First-principles data

orthorhombic CeOsGeH2 (Cmcm, orthorhombic) | DFT (r2SCAN) | J$_{s}$: 0.15 T | P(E$_{F}$): 58 %
WLaBO$_{6}$ (P2$_{1}$) | DFT (r2SCAN) | calculated smallest same-k valence-to-conduction gap with SOC: 4.66 eV
RbYSe$_{2}$O$_{8}$ (P$\bar{3}$m1) | DFT (r2SCAN) | basal-plane hole effective mass: 17 m0 | hole effective mass along c: 14 m0
Fe$_{4}$Mn$_{2}$Cr (P1) | DFT (r2SCAN) | formation enthalpy: 0.09 eV/atom
La8Rh5Cu (I-4) | DFT (r2SCAN) | EFG tensor eigenvalue V$_{zz}$ for Cu: -6.30 ×10²¹ V/m² | EFG asymmetry parameter η at the Cu site: 0.00 | unsigned quadrupole coupling constant (QCC) of Cu: 33.5 MHz | highest ν$_{NQR}$(Cu): 16.8 MHz
EuCs$_{4}$Br$_{6}$ (R$\bar{3}$c) | r²SCAN+rVV10 shifted to the HSE06 gap | optical absorption edge at 1 μm⁻¹ (direct transitions only): 3.66 eV | calculated optical absorption onset relative to E$_{g}$: 0.48 eV | optical absorption edge at 10 μm⁻¹ (direct transitions only): 7.61 eV | direct optical absorption coefficient α at λ = 589 nm: 0.00 per μm | photovoltaic efficiency limit of a 0.5 μm film from direct optical transitions: 0.9 %
SnNiMg$_{14}$ (Amm2) | DFT (r2SCAN) | real dielectric function ε$_{1}$(633 nm): -30 | ε$_{2}$ at 633 nm: 19
ReAg$_{2}$TlBr$_{8}$ (P2/m) | r²SCAN+rVV10 | energy above the hull (EAH): 38 meV per atom | atomization energy per atom: 2.85 eV/atom | mass density: 6.07 g cm⁻³ | formation energy per atom including spin-orbit coupling: -0.457 eV/atom
NiYRbCl$_{6}$ (P312) | hybrid DFT (HSE06) | calculated E$_{gap}$: 4.66 eV
MoZr$_{2}$Si$_{2}$ (P4/mbm) | DFT (r2SCAN) | Drude plasma energy ħΩ_p: 2.48 eV | RMS Fermi velocity: 3.64 ×10⁵ m/s | ρ·λ: 31.2 ×10⁻¹⁶ Ω m²
V$_{2}$ZrP (Cmcm) | DFT (r2SCAN) | density of states at the Fermi energy: 0.46 per eV per atom
CrBr$_{2}$·2H$_{2}$O (C2/m) | hybrid DFT (HSE06) | calculated direct band gap: 2.95 eV
C16H13IN2S (P-1) | r²SCAN+rVV10 shifted to the HSE06 gap | optical absorption edge at 1 μm⁻¹ (direct transitions only): 3.55 eV | calculated optical absorption onset relative to E$_{g}$: 0.09 eV | optical absorption edge at 10 μm⁻¹ (direct transitions only): 3.98 eV | direct optical absorption coefficient α at λ = 589 nm: 0.00 per μm | photovoltaic efficiency limit of a 0.5 μm film from direct optical transitions: 1.0 %
C$_{12}$H$_{12}$F$_{3}$NO$_{3}$S (P1) | r²SCAN+rVV10 | elastic stiffness C11: 18.5 GPa | elastic stiffness C12: 8.0 GPa | elastic stiffness C13: 9.8 GPa | elastic stiffness C22: 26.0 GPa | elastic stiffness C23: 8.6 GPa | elastic stiffness C33: 22.5 GPa
Th7Rh3 (P63mc) | DFT (r2SCAN) | Th 6d contribution to N(E$_{F}$) in states per eV per Th atom: 0.90 | Th 5f contribution to N(E$_{F}$) in states per eV per Th atom: 0.30 | Rh 4d contribution to N(E$_{F}$) in states per eV per Rh atom: 0.26
Lu$_{5}$Si$_{3}$ (P6$_{3}$/mcm) | DFT (r2SCAN) | elastic shear modulus: 68.4 GPa | Young's modulus (Y): 162 GPa | Poisson's ratio: 0.18 | mass density: 8.95 g cm⁻³ | hydrostatic bulk modulus: 83.9 GPa | universal elastic anisotropy index: 0.10; vs measured: density = 8.884 g/cm³ (X-ray)